| compound | symmetry | system | functional | remark | result |
|---|---|---|---|---|---|
| pristine copper (100) substrate | - | surface Cu atom (bonded to 8 Cu, and to C of the adsorbate; 0.1 Å above the adsorbate-free surface's top heavy atom; one of 2 alike) beside reacted MgCp2 (split into C5H5Mg (on Cu) and C5H5 (on Cu)), coverage 0.99 per nm² | r2SCAN ΔSCF on r2SCAN+rVV10 geometries | its lab check passed, but had no case like this; other products may be lower | E_B(Cu 2p3/2) (E_F = 0, calibrated to one experimental line) 932.66 eV; XPS chemical shift of Cu 2p3/2 from the substrate component -0.15 eV; Cu 2p3/2 BE shift from the substrate line (initial-state part only) -0.31 eV; final-state contribution to the Cu 2p3/2 core-level shift relative to the substrate peak 0.16 eV |
| In-Zn-O in the amorphous phase (In:Zn at. ratio 2:1) | - | In atom (bonded to 5 O at 2.05 to 2.32 Å), defect-free, quenched sample 4 | DFT-r2SCAN | such values missed their lab check, which had only other elements; a learned potential made the glass | ¹¹⁵In quadrupolar coupling constant C_Q 321 MHz; quadrupole asymmetry parameter η 0.68 |
| quartz (silica) | P3_221 | defect pair of a Hf substitutional on Si and a Mg substitutional on Si, in its lowest form at each charge | DFT-HSE06 | the pair may not be bound; the supercell may bias an open shell's anisotropy; depends on the cell's size; not checked against measurements | (-1/-2) charge transition level above the VBM at -1.5% hydrostatic volume change 3.571 eV; (-1/-2) charge transition level above the VBM at +1.5% hydrostatic volume change 3.539 eV; (-1/-2) charge transition level above the VBM at -2% biaxial strain in the (001) plane 3.544 eV; (-1/-2) charge transition level above the VBM at +2% biaxial strain in the (001) plane 3.540 eV; (-1/-2) charge transition level above the VBM at -1% strain under uniaxial stress along [100], most favorable defect orientation 3.537 eV; (-1/-2) charge transition level above the VBM at +1% strain under uniaxial stress along [100], most favorable defect orientation 3.547 eV |
| hydroxylated monoclinic ZrO2 (-111) facet with 4.5 μ-OH groups per nm² | - | C atom (in C3H9NOZr; bonded to 3 H and C) of the adsorbed product of the step (O)2Zr(NEtMe)2* + H2O → (O)2Zr(NEtMe)(OH)* + HNEtMe (earlier: Zr(NEtMe)4 binds at O-H and loses NEtMe as HNEtMe, then the grafted group loses NEtMe as HNEtMe to another O-H), coverage 0.75 per nm² | HSE06 ΔSCF on r2SCAN+rVV10 geometries | its lab check passed, but had no case like this; the product may have lower forms | C 1s binding energy (referenced to the vacuum level of the adsorbate-free surface, calibrated to one measured line) 289.50 eV |
| pristine (111) facet of Ir | - | ordered monolayer of the phosphonic acid C8H19O3P (R-PO(OH)2 → RPO3* + H2, R = octyl), 4.49 molecules per nm², 2 per cell | optB88-vdW on rev-vdW-DF2 geometries | this kind of calculation missed its lab check; such changes were mostly too negative; noisy by about 0.05 eV | work function shift relative to the uncoated surface -1.77 eV |
| In2O3 in the amorphous state | - | In atom (bonded to 6 O; 2.99 Å from the defect) at interstitial H (charge +1; as a hydroxyl; nearest metals In at 2.4 Å, In at 2.6 Å, In at 2.7 Å, In at 2.9 Å and In at 3.0 Å) | DFT-r2SCAN | not checked against measurements; a learned potential made the glass; without the cell's charged background, about 0.2 eV higher per unit of positive charge; with the core hole its sign may differ | initial-state In 1s core-level shift (CLS) from the mean In binding energy in the defect-free film -0.21 eV; In 1s binding energy shift in the initial-state approximation, relative to the same atom without the defect 0.06 eV |
| CCHC(O)O(ads) → CHC(ads) + CO2(ads) on Pt(111) | - | - | r2SCAN+rVV10//rev-vdW-DF2 | not checked against measurements | reaction energy relative to isolated adsorbed species, without coadsorbate interactions 0.21 eV |
| bulk GaSb (F-43m) in which 1.56% of the antimony sites are occupied by silicon (impurity density 2.7×10²⁰ cm⁻³) | - | periodic array of neutral dopants, at the undoped r2SCAN+rVV10 lattice, no spin-orbit coupling | DFT-r2SCAN | not checked against measurements | scattering potential of the dopant for valence band holes (product of cell volume and r.m.s. matrix element, wave vector change 0.45 Å⁻¹, 0.22 eV from the band edge) 25 eV Å³ |
| In-Ga-O in the amorphous phase (In:Ga at. ratio 1:2) | - | Ga atom (with a share of the trapped electrons; neighbours O at 1.83, 1.84 and 1.92 Å; nearest metal In at 2.54 Å; 3.7 Å from the defect) at interstitial H (charge -1; as a hydroxyl; nearest metals Ga at 2.4 Å, Ga at 2.4 Å, Ga at 2.5 Å, In at 2.6 Å and Ga at 3.1 Å) | LAK on r2SCAN geometries | such values missed their lab check; a learned potential made the glass; metals trap two of the electrons, and in HSE06 such forms are almost never as stable as charge +1; includes a lasting rearrangement of the glass | quadrupole interaction constant C_Q of the ⁷¹Ga nucleus -13.6 MHz; quadrupole asymmetry parameter η 0.77 |
| the gas-phase dissociative ionization e⁻ + SnMe3(NMe2) → SnMe2(NMe2)⁺ + CH3 + 2 e⁻ | - | - | CCSD(T)//ωB97X-D3(BJ) | not checked against measurements | 0 K thermochemical threshold energy 8.81 eV |
| 4H-SiC(000-1) with an adlayer of H | - | reaction Cl(g) + H* → HCl(g) (abstraction by a radical) at a surface C atom, 0.98 nm² cell | HSE06-D3(BJ)//r2SCAN+rVV10 with a CCSD(T) cluster correction | not checked against measurements | reaction energy from separated reactants to separated products 0.02 eV |
| alpha-alumina | - | defect pair of a La substitutional on Al and a native O interstitial, charge +1, spin 1/2, about C1 symmetry, nucleus: O with 1 O at 1.32 Å, 2 Al at 1.89 to 2.09 Å and 1 La at 2.61 Å, 1.32 Å from the atom with the most spin | r2SCAN on HSE06 geometries | - | ¹⁷O NQCC -14.6 MHz; local spin population from Voronoi analysis 0.276 electrons |